Q: What does PBE+D3(BJ) give for tetragonal Ti₂CS₂ in I4/mmm ((001) biaxial strain, ε = -0.5%)?
A: The strain energy Es is 0.919 meV atom⁻¹ and the avg. in-plane stress (+ = tension) is -1.825 GPa.

Q: What does PET-OMat-S (machine-learned potential) give for cubic Zn₃As₂ in Ia3̄ ((001) biaxial strain, ε = +1%)?
A: The strain energy Es is 0.994 meV atom⁻¹ and the avg. in-plane stress (+ = tension) is 0.732 GPa.